Computed values

a single Sb adatom on bare GaAs(110) by transition-state theory on PBEsol with r²SCAN+rVV10's prefactor (remark: the same calculation in r2SCAN+rVV10 missed its lab check on barriers) → adatom hop rate per path along the easy diffusion direction at 25 °C 1.9e+07 s⁻¹, adatom hop rate per path along the easy diffusion direction at 100 °C 1.9e+08 s⁻¹, adatom hop rate per path along the easy diffusion direction at 250 °C 2.7e+09 s⁻¹, adatom hop rate per path along the easy diffusion direction at 400 °C 1.2e+10 s⁻¹
otherwise hydrogen-covered InN(0001) surface, reaction B(C2H5)3(g) + NH2* → NH(B(C2H5)2)* + C2H6(g) (exchange with a surface group; the two bonds swap partners) at a surface In atom, θ_H = 0.75 ML, neighbouring In site occupied by H, cell area 1.30 nm² by r²SCAN+rVV10 (remark: not checked against measurements; the surface rearranged as it relaxed) → reactant adsorption energy (negative if bound) -1.11 eV, energy change on going from the separated reactants to the separated products -0.74 eV, E_rxn with the gaseous product still adsorbed, relative to the separated reactants -1.26 eV, desorption energy of the volatile product 0.52 eV
rutile germanium oxide (space group P4₂/mnm, tetragonal), nearest-neighbor As_Ge–Hᵢ pair, charge +1, spin 1/2, about C1 symmetry, nucleus: O with 2 Ge at 1.88 to 1.89 Å and 1 As at 1.92 Å, 1.92 Å from the atom with the most spin by PBEsol on HSE06 geometries (remark: this charge is never the stable one) → isotropic hyperfine parameter a for ¹⁷O -105 MHz, anisotropic ¹⁷O hyperfine coupling constant b (A∥ = a + 2b) -11.5 MHz, ¹⁷O quadrupolar coupling constant C_Q 7.96 MHz, atomic spin population (Voronoi partitioning) 0.077 electrons
clean (001) face of TiSi₂ in the C54 structure, Cl atom (in Cl3W; bonded to W, and to Ti of the surface; one of 2 alike) of reacted WCl6 (split into Cl3W (on Si and Ti) and 3 × Cl (on Ti)), adsorbed at an areal density of 0.64/nm² by RPBE ΔSCF on r²SCAN+rVV10 geometries (remark: not checked against measurements; the thin slab distorts; the surface is metastable, as it has a lower form; other products may be lower) → Cl 2p3/2 binding energy shift relative to Cl bonded to W in gas-phase WCl₆ (work function of the adsorbate-free surface added) -2.83 eV
wurtzite GaN with Zn on 8.33% of the cation sites and Hf on 8.33% of the cation sites, (0001) film at -2% biaxial strain, one quasi-random Ga40Zn4Hf4N48 cell, uniform polarization reversal through the layered hexagonal structure by DFT-PBEsol (remark: the same calculation in r2SCAN+rVV10 missed its lab check; real films switch at far lower fields) → intrinsic coercive field for forward switching, from the steepest slope of the energy path 42.6 MV/cm, E_c,int from the path's maximum slope, backward direction 41.5 MV/cm
periclase (magnesium monoxide), nearest-neighbor B_Mg–Vac_O pair, charge +1, Cs symmetry, local vibrational mode: the 2nd highest of 2 by DFT-r2SCAN (remark: its lab check passed, but had no case like this) → harmonic vibrational frequency shift on substituting ¹⁰B for the defect's ¹¹B 25.7 cm^-1
Si dangling bond (backed by two Si and one O) with Sb in place of the Si near the interface of La-doped HfO2/SiO2 on Si(001), 0.4 Å inside the Si from interface 4, where its bottom (001) surface meets SiO₂ by DFT-HSE06 (remark: one site in one model; not checked against measurements) → passivation reaction energy (negative if exothermic) exchanging atoms with rhombohedral Sb and Si (Fermi level at mid-gap of Si) -0.16 eV
amorphous In-Ga-O with In:Ga = 1:5, Ga atom (bonded to 5 O; 2.43 Å from the defect) at interstitial H (charge -1; as a hydroxyl; nearest metals Ga at 2.4 Å, In at 2.6 Å, Ga at 2.6 Å, Ga at 2.9 Å and In at 3.2 Å) by DFT-r2SCAN (remark: such values missed their lab check; a learned potential made the glass; metals trap two of the electrons, and in HSE06 such forms are almost never as stable as charge +1; includes a lasting rearrangement of the glass) → C_Q (e²qQ/h) of ⁷¹Ga 11.8 MHz, quadrupole asymmetry parameter η 0.77